{"compound": "InGa2N3", "space_group": "Imm2", "system": "at 7.5 GPa", "method": "PET-OMAD-S (machine-learned potential)", "volume [Å³/atom]": 12}